{"compound": "pristine Si0.5Ge0.5(100) with buckled dimers in a p(2×2) arrangement", "system": "C atom (bonded to H, 2 C and Hf; one of 5 alike) of intact adsorbed HfCp(NMe2)3, coverage 0.82 per nm²", "method": "r²SCAN ΔSCF on r²SCAN+rVV10 geometries", "remark": "not checked against measurements; one random arrangement of the alloy; partly dissociated, with a bond stretched by over 18%; at best metastable, as a reacted form is lower", "core-level C 1s binding-energy shift (relative to C bonded to H, 2 C and Hf in gaseous HfCp(NMe2)3) [eV]": -0.10, "initial-state part of the C 1s shift (relative to C bonded to H, 2 C and Hf in gaseous HfCp(NMe2)3) [eV]": 1.22, "final-state (screening) part of the C 1s shift (relative to C bonded to H, 2 C and Hf in gaseous HfCp(NMe2)3) [eV]": -1.32}